Formula; Symmetry; System; Functional; Result
MgInSbSe; Pmn21; -; r²SCAN+rVV10; magnetic moment 0.00 Bohr magnetons per atom
Zr5Si3B; #193; -; r2SCAN; magnetic moment 0.00 Bohr magnetons per atom
Li2Sc2CO2; #166; -; PBEsol; "clamped-ion dielectric permittivity ε(∞) 10.38; minimum optical phonon frequency at q = 0 175 cm^-1; frequency of the highest optical mode at the Γ point (LO–TO splitting included) 702 cm^-1; zero-frequency birefringence 3.85; lowest IR-active phonon frequency 175 cm^-1"
PbTi3O7; #119; -; r²SCANh; magnetic moment 0.00 Bohr magnetons per atom
CuMg2AlTe4; #121; -; HSE06; enthalpy of formation -0.76 eV/atom
Ta3Tc; P4/mmm; (103) surface; r2SCAN; work function φ 4.38 eV
RbSbS2; #15; -; HSE06; theoretical band gap 2.42 eV
Ca4ZnGa3; #25; -; r2SCAN; incompressibility 36 GPa
Ti3Sb; #223; (1 1 0) face; r2SCAN; E_surf 1.62 J/m²
YPt2Be2; #139; (1 0 3) face; LDA; work function φ 4.36 eV
LaCu2Ga8; I4/mmm; start: r²SCAN; G0W0 from r²SCAN; "τe at 2 eV (G₀W₀) 16.7 fs; electron inelastic mean free path λ at 2 eV in the G0W0 approximation 3.0 nm; τh at 2 eV (G₀W₀) 12.0 fs; hole λ_inel (2 eV, G₀W₀) 6.8 nm; electron inelastic mean free path λ at 5 eV in the G0W0 approximation 1.3 nm"
Zn5OS4; #82; -; r²SCAN+rVV10; magnetic moment 0.00 Bohr magnetons per atom
CdGe4Si4S; #160; temperature: 300; r2SCAN; "κph ∥ c (300 K, BTE, r2SCAN) 6.88 W m⁻¹ K⁻¹; κL(isotopically pure)/κL(natural) − 1 (r2SCAN, 300 K) 19.2 %"
L12 MnPt3; Pm-3m; -; phonons alone in PBEsol, with the spins held in order, at 300 K; "electronic mean free path ℓ (300 K, phonon scattering only) 14.0 nm; phonon contribution to the electrical resistivity at 300 K 7.65 μΩ·cm"
Ge3SiO8; #47; -; r2SCAN; cell volume per atom 8.9 Å³/atom
GePoO4; #88; -; r2SCAN; incompressibility 189 GPa
PtTiO4; #65; -; r²SCANh; theoretical band gap 0.98 eV
Cs3TaTe2S2; Pnma; -; r²SCAN+rVV10; "modulus of elasticity in shear 6 GPa; Young's modulus 17 GPa"
cesium trichlorogermanate; #36; -; r²SCAN+rVV10; magnetic moment 0.00 Bohr magnetons per atom
TlScTe2; R-3m; temperature: 300; Boltzmann equation in r²SCAN; "average lattice thermal conductivity at 300 K (r2SCAN) 1.09 W m⁻¹ K⁻¹; r2SCAN BTE phonon thermal conductivity κph in the direction of poorest heat conduction at 300 K 0.90 W m⁻¹ K⁻¹; κL anisotropy (max/min) at 300 K from the r²SCAN phonon BTE 1.32; mean relative spectral width of the phonon modes at 300 K from Boltzmann transport theory at the r²SCAN level 4.27 %; relative coherence contribution to the lattice thermal conductivity at 300 K (BTE, r2SCAN) 7.53 %"
Mg5SiSb; P4/mmm; -; r2SCAN; "mass per unit volume 2.88 g/cm^3; energy above the convex hull of competing phases 199 meV/atom; cohesive energy 2.33 eV/atom; N(EF) 0.32 per eV per atom"
BaSiBr; I-4; -; DD-RSH-CAM with spin-orbit coupling; theoretical DD-RSH-CAM minimum direct gap minus fundamental gap 0.06 eV
Laves phase KBi2; -; -; r2SCAN; incompressibility 32 GPa
HfIr2B2; Cc; -; r2SCAN; "mass per unit volume 16.22 g/cm^3; energy above the convex hull of competing phases 37 meV/atom; cohesive energy 7.35 eV/atom"